DFT results

At the DFT-LDA level, Ta substituting for Nb (site 2 of 2) in NbMoN2 in P3m1 (1 in 8) (remark: doubtful: it includes the strain energy of another functional's geometry) shows a substitution energy of 0.0 eV.